DFT results

| Compound | Space group | System | Functional | Remark | Result |
|---|---|---|---|---|---|
| amorphous In-Ga-Zn oxide (In:Ga:Zn = 2:1:1) | - | O atom (bonded to 2 In, 1 Ga and 1 Zn; 3.21 Å from the defect) at an O vacancy holding one H (charge -1; as H on metal; the missing O was bonded to 1 In and 2 Ga; nearest metals Ga at 1.8 Å, In at 2.1 Å, Ga at 2.7 Å, In at 3.2 Å and Zn at 3.3 Å) | r2SCAN | such values missed their lab check; a learned potential made the glass; it may ionize in a larger cell; metals trap two of the electrons, and in HSE06 such forms are almost never as stable as charge +1; includes a lasting rearrangement of the glass | C_Q(¹⁷O) -2.50 MHz; asymmetry parameter η of the electric field gradient tensor 0.15 |
| Cu2O (111) surface, no adsorbates | - | reaction Cu* + Hacac(g) → Cu(acac)* + H* (on O) at a top Cu atom (originally bonded to 1 O), surface area of 1.24 nm² per cell | rev-vdW-DF2//r2SCAN+rVV10 | not checked against measurements | energy of reaction for ligand uptake -0.99 eV |
| wurtzite-type Al0.67Sc0.33N with lutetium substituted on 12.5% of the cation sites | - | cell and ions relaxed to zero stress, single Al26Sc16Lu6N48 SQS cell | HSE06 | - | longitudinal wave velocity along the c axis at constant electric displacement 7.31 km s⁻¹ |
| α-Al2O3(0001)-supported Rh_6 cluster (bare support) | - | lowest-energy geometry found, no chemical reaction with the support | rev-vdW-DF2 | the same calculation in r2SCAN+rVV10 missed its lab check; the flat form isn't level | energy gain per atom on clustering of isolated adatoms (positive if clustering is favourable) 1.76 eV; adatom detachment energy (one atom, final state an isolated adatom) 2.24 eV; formation energy per metal atom (reference: bulk metal) 2.05 eV; mean adsorption energy per atom relative to free atoms (positive = exothermic) 4.06 eV; energy cost of dividing into two surface-bound clusters with 4 and 2 atoms 3.01 eV; energy cost of dividing into two surface-bound clusters with 3 and 3 atoms 4.00 eV |
| HexSH adsorbed on amorphous SiO2 with 4.1 OH per nm² | - | coverage 0.69 per nm², intact | RPBE-D3//r2SCAN+rVV10 | the same calculation in r2SCAN+rVV10 missed its lab check; one small patch, and a learned potential made the glass; the surface is metastable, as it has a lower form | E_ads (negative for stable adsorption) -0.98 eV |
| cubic scandium sesquioxide | #206 | interstitial Na, chemical potentials referenced to the elemental phases | r2SCAN with HSE06 band edges | a lower state may be missing; not checked against measurements | formation energy for E_F in the middle of the band gap 0.97 eV; thermodynamically stable charge state at E_F = E_VBM + E_g/2 1 e |
| amorphous HfO2 film surface with an areal OH density of 6.7/nm² | - | full inhibitor layer of (diethylamino)trimethylsilane (bound by SiMe3(NEt2) + H* → SiC3H9* + C4H11N), inhibitor coverage 2.5 nm⁻² (molecules), 1.19 nm² cell | ωB97M-V//r2SCAN+rVV10 | r2SCAN+rVV10 missed its lab check on layers' densities and losses; one patch of a glass that a learned potential made | mean ΔE_r per molecule -1.00 eV; reaction energy for returning the most weakly bound molecule to the layer -0.83 eV |
| aqueous conversion of [Ce(OH)(H2O)7]³⁺ (dodecahedral, singlet) to [Ce(OH)(H2O)6]³⁺ (pentagonal bipyramidal, singlet) | - | equation balanced using liquid H2O | PBE0-D3(BJ)/SMD//B3LYP-D4 with no outer waters | not checked against measurements | standard Gibbs energy difference (products − reactants) at 25 °C 8.0 kJ mol⁻¹ |
| zincblende SiGe | - | Si vacancy next to interstitial H, atomically ordered alloy, global-minimum geometry for each charge state q | DD-r2SCAN | not checked against measurements | lowest principal elastic dipole moment at charge 0 (positive sign: defect expands the lattice) -12.9 eV; second-largest principal component of the elastic dipole tensor for charge state 0 (positive if the defect expands the lattice) -0.7 eV; largest eigenvalue of the defect force-dipole tensor at charge 0 (positive when the defect expands the lattice) 4.3 eV |
| beta-trisilicon tetranitride | #176 | B at the Si position next to P at the Si position, charge -1, spin 1/2, about C1 symmetry, nucleus: Si with 4 N at 1.73 to 1.74 Å, 4.89 Å from the atom with the most spin | DD-PBE0 on HSE06 geometries | this charge is never the stable one | Voronoi spin population of the atom 0.009 electrons |
| elemental silicon | #227 | mode I cleavage on (210), split where the atomic layer spacing is 0.61 Å | r2SCAN | - | traction at a rigid opening displacement of 0.15 Å 12.1 GPa; traction at a rigid opening displacement of 0.3 Å 20.5 GPa; traction at a rigid opening displacement of 0.45 Å 26.0 GPa; traction at a rigid opening displacement of 0.6 Å 29.1 GPa; traction at a rigid opening displacement of 0.8 Å 30.6 GPa; traction at a rigid opening displacement of 1.05 Å 28.8 GPa |
| monolayer BN on a polar monolayer of α-In2Se3-type Al2Se3 | - | √7×√7 on √3×√3 cells, rotated by 11°, the polar layer strained to fit, the polar layer's dipole away from BN, which lies on its sixfold side | rev-vdW-DF2 with spin-orbit coupling | not checked against measurements | valence band offset (VBO) of BN measured upward from the polar layer's valence band edge 0.567 eV; valence band maximum of BN relative to the vacuum level below the polar layer -4.487 eV |
| wurtzite-type Al0.67Sc0.33N with gallium substituted on 16.7% of the cation sites | - | (0001)-oriented film at -2% biaxial strain, single Al24Sc16Ga8N48 special quasirandom structure | PBEsol | the same calculation in r2SCAN+rVV10 missed its lab check | thickness-mode electromechanical coupling coefficient kt² 9.1 % |
| isolated W adatom on H-covered Ru(0001) (1 ML H, fcc sites) | - | with any surface reaction taken into account | r2SCAN+rVV10 | this method missed its lab check; it reacts with the surface, and a lower structure may well be missing | atomic binding energy to the surface, referenced to the atom in vacuum (positive if bound) 5.21 eV |
| 4H-SiC(0001), with one OH on each top Si atom | - | C atom (in C8H26N4Zr; bonded to 3 H and N; one of 8 alike) of reacted Zr(NMe2)4 (turned into C8H26N4Zr (with H2 from the slab, on O)), coverage 1.02 per nm² | PBEsol ΔSCF on r2SCAN+rVV10 geometries | its lab check passed, but had no case like this; an idealized termination; other products may be lower | E_B(C 1s) (adsorbate-free surface E_vac = 0, calibrated to one experimental line) 290.27 eV; binding energy offset of the carbon 1s photoemission peak from the substrate's own peak 2.41 eV |
| (Ca, Ge)-codoped w-AlN with Ca on 8.33% and Ge on 8.33% of cation sites | - | cell and ions relaxed to zero stress, single Al40Ca4Ge4N48 SQS cell | LDA | the same calculation in r2SCAN+rVV10 missed its lab check | thickness-mode electromechanical coupling coefficient kt² 7.8 % |
| (0001)-oriented wurtzite AlN between short-circuited oxygen-terminated IrO2(100) electrodes | - | 8 cation layers, rutile IrO2 strained to match the film, single-domain state | r2SCAN+rVV10 | not checked against measurements; an electrode reconstructed; an interface reacted | normalized out-of-plane polarization P/P_bulk in the middle of the film 99 % |
| isolated neutral Be–Sc diatomic system | - | lowest electronic state found, classical scattering, repulsive part of the potential, Be projectile on a stationary Sc target, lab-frame energy | scalar-relativistic r2SCAN | not checked against measurements | nuclear stopping cross-section S_n(E) at E = 120 eV 61.9 eV Å²; nuclear stopping cross-section S_n(E) at E = 360 eV 91.7 eV Å²; nuclear stopping cross-section S_n(E) at E = 1200 eV 119 eV Å²; nuclear stopping cross-section S_n(E) at E = 3601 eV 132 eV Å² |
| nickel disilicide | #225 | Si vacancy | RPBE + dilute-defect thermodynamics | not checked against measurements; the real crystal may never be dilute in its defects | effective defect formation energy in the stoichiometric compound at low temperature 0.69 eV |
| gas-phase dissociative ionization e⁻ + FeCpCl(CO)2 → FeCl(CO)2 + Cp⁺ + 2 e⁻ | - | - | r2SCAN-D4//ωB97X-D3(BJ) | not checked against measurements; a ground state's spin is unsure | thermochemical onset at 0 K 11.26 eV |
| interstitially incorporated O2 molecule in amorphous InGaZnO4 prepared by melt quenching at 270 K/ps | - | E_F at the conduction band minimum, O2 gas reservoir, average for sites adjoining voids | HISS | a learned potential made the glass; not checked against measurements, and a related check on crystals missed; without dispersion | defect formation energy, q = 0 0.69 eV; defect formation energy, q = -1 -0.56 eV; defect formation energy, q = -2 -1.33 eV |
| surface reaction Al(CH3CH(CH2)CH3)F2(ads) → AlF2(ads) + CH3CH(CH2)CH3(ads) on RhAl(110), Al/Rh-terminated | - | - | r2SCAN+rVV10//rev-vdW-DF2 | this method puts whole depositions too far uphill | reaction energy with each species adsorbed separately 0.08 eV |
| AlN(10-10), with one F on each top Al and one H on each top N, after adsorbing 6.5 HF per nm² | - | surface area of 0.93 nm² per cell | r2SCAN+rVV10 | a rebuilt layer, which a real surface needn't reach | mean Bader charge of lifted surface Al bonded to 1 F from the added atoms, before modification 2.53 e; mean Bader charge after the modification, lifted surface Al bonded to 1 F of the added atoms 2.60 e; average length of the intact Al–N back bonds before surface modification (lifted surface Al bonded to 1 added F) 1.893 Å; avg. Al–N backbond length, post-modification (intact bonds only, raised surface Al with 1 added F attached) 2.034 Å |
| SiI2OC(CH3)(CHC(CH3)(O))/CoSi2(111) (Si-terminated) | - | - | rev-vdW-DF2 | - | total net Bader charge summed over the adsorbate atoms -1.35 e; ΔΦ (after minus before adsorption) at one adsorbate per 1.49 nm² -0.42 eV; harmonic ν_max of the adsorbate 3034 cm^-1 |
| gaseous Bi(OH)⁻ | - | anion of: hydroxobismuth | ωB97M-V//ωB97X-D3(BJ) | - | ground state multiplicity M 2 |
| Li2AgIn | #216 | r2SCAN-optimized geometry | HSE06 + Boltzmann transport with a constant mean free path | the same calculation in r2SCAN missed its lab check | effective carrier density derived from the magnitude of the averaged Hall coefficient at 295 K 9.35 ×10²² cm⁻³; 295 K Hall mobility per nm of MFP 0.686 cm²/Vs |
| cyclo[C(CHCH)CHCHCHCH]* + O* → cyclo[C(CHC)CHCHCHCH]* + OH* on Mo(110) | - | - | optB88-vdW//rev-vdW-DF2 | not checked against measurements | reaction energy with each species adsorbed separately 0.87 eV |
| the gas-phase dissociative electron attachment e⁻ + BMe(OH)2 → BMe(OH)⁻ + OH | - | - | ωB97M-V//ωB97X-D3(BJ) | not checked against measurements | thermochemical onset at 0 K 6.16 eV |
| gas-phase reaction HfI4 + Si(NH2)4 → Hf(NHSi(NH2)3)I3 + HI | - | second reactant: a molecular model of an amino group; surface modeled: silicon nitride | ωB97X-D3(BJ) | the pair has a much lower bound form, so the molecule may stay on the site instead; the new group bends back onto the metal, which a surface may not allow | Δ_rS(298 K, 1 bar) -9.1 J/(mol K); ΔZPE of reaction -10.2 kJ mol⁻¹ |
| monoclinic gallium sesquioxide | - | Cu at the Ga position, charge -1, spin 1/2, on the Ga site with 6 O at a mean 2.00 Å, about C1 symmetry, nucleus: O with 2 Ga at 1.82 Å and 1 Cu at 1.95 Å, 1.95 Å from the atom with the most spin | r2SCAN on HSE06 geometries | - | electric quadrupole interaction constant eQV_zz/h of O-17 6.92 MHz; Voronoi spin population of the atom 0.062 electrons |
| H2O uptake by the [GeF2(OH)3]⁻ anion in aqueous solution yielding the [GeF2(OH)4]²⁻ dianion and H⁺ | - | - | ωB97M-V/C-PCM//B3LYP-D4 with no outer waters and a literature proton hydration energy | the same calculation in ωB97M-V/SMD missed its lab check | negative base-10 logarithm of the acid dissociation constant at 25 °C 21.1 |
| oxygen vacancy in amorphous mixed In–Zn oxide, metal ratio In:Zn = 1:1 | - | model 4 (162 atoms/cell) | HSE06 (relaxed in HSE06) + transition-state theory with r2SCAN prefactors | a learned potential made the glass; not checked against measurements; the highest saddle's energy is only estimated | E_a of defect diffusion in charge state +2, 100–400 °C 1.44 eV; log10 D_0 (cm²/s), q = +2, 100–400 °C -1.2 |